Simulation summary

HSE06 hybrid DFT gives orthorhombic ordered Ga₀.₇₅Al₀.₂₅N (space group Pmn2₁) (temperature: 300, grain: 50) a HSE06 lattice thermal conductivity κ_lat in the c direction at 300 K from the phonon Boltzmann equation of 138.61 W/(m·K) and a bulk-normalised phonon thermal conductivity κ_ph/κ_ph,bulk at grain size d = 50 nm and T = 300 K (HSE06) of 13.3 %. HSE06 hybrid DFT gives monoclinic TaAuCa₂O₆ (space group P2₁/m) a HSE06 hole complexity factor of 1.0, a minimum effective mass of holes over all directions at the HSE06 level of 1.90 mₑ, a m_h* in the heaviest direction (HSE06) of 5.92 mₑ, a smallest HSE06 direct gap between the top two valence bands near the band edge of 0.00 eV, an assured valence-band Fermi surface complexity factor N_v*K* from HSE06 of 0.8 and an assured m*_DOS,h (HSE06) of 1.94 mₑ. r2SCAN meta-GGA predicts that the (1 1 1) surface of monoclinic RuNi₂Ca₄C₅ (space group C2/m) has a surface energy σ of 0.96 J m⁻². r2SCAN meta-GGA gives the (001) surface of ReAl (space group P4/nmm) a surface energy σ of 1.86 J m⁻². r2SCAN+rVV10 predicts that the (0001) surface of CdI2-type zirconium ditelluride has a surface energy σ of 0.18 J m⁻². r2SCAN meta-GGA predicts that the (101̄1) surface of TlTi₂C MAX phase has a surface energy σ of 1.89 J m⁻². r2SCAN meta-GGA predicts that monoclinic Ge₃Te₄ (space group C2/m) has a volume per atom of 32.2 Å3/atom. r2SCAN meta-GGA gives tetragonal Be₂BaN₂ (space group I4/mcm) a κ_L along the highest-κ direction at 300 K (r2SCAN, BTE) of 17.12 W/(m·K). DFT (PBEsol) gives MgTi4O8 (space group F-43m) a bulk elastic modulus of 142 GPa. r2SCAN+rVV10 predicts that BiInS4 (space group P2/m) has a net magnetic moment μ of 0.00 μB/atom. r2SCAN+rVV10 with the gap of HSE06, with independent particles predicts that Cd2GeS4 (space group I-42m) has a largest principal refractive index at 1550 nm of 2.32. r2SCAN meta-GGA gives the (0 0 1) surface of tetragonal Sn₅SbTe₄ (space group I4/mmm) a work function φ of 4.49 eV. r2SCAN meta-GGA predicts that orthorhombic Bi₂Y₃Te (space group Immm) (wavelength: 1550, thickness: 10) has a lowest principal plasma energy of 3.68 eV, a plasma frequency anisotropy ω_p,mid/ω_p,max along the principal axes of 0.98, a transparency bandwidth above the lowest plasmon energy of 0.06 eV, a power reflection coefficient at 1550 nm of 85 %, a plasmonic quality factor −ε_1/ε_2 at 1550 nm of 3.36 and a CIELAB L* of 67. AMSET without the carriers' screening of phonons (r2SCAN's bands fitted to HSE06's, with spin-orbit coupling) predicts that rhombohedral ordered GeTe₀.₇₅Se₀.₂₅ (space group R3m) has a polar optical phonon (POP) fraction of intrinsic electron scattering at 300 K of 85 %, an AMSET n-type PF_best/PF_worst at 300 K and the optimal doping for the best axis of 1.3, a peak n-type thermoelectric power factor S²σ at 300 K along the most favorable axis, from AMSET of 16.7 μW/(cm K²), an electrical conductivity at an electron concentration of 10¹⁹ cm⁻³ and 300 K (AMSET) of 252 S/cm and a μ_n from AMSET at 300 K and 10¹⁹ electrons/cm³ of 157 cm2/V·s. HSE06 hybrid DFT predicts that chalcopyrite SnBeAs₂ has a calculated direct gap E_g^dir of 1.54 eV and a calculated band-gap energy (incl. SOC) of 1.21 eV. r2SCAN0 gives monoclinic Zn(IO₃)₂·H₂O (space group P2₁/c) a net magnetic moment μ of 0.00 μB/atom.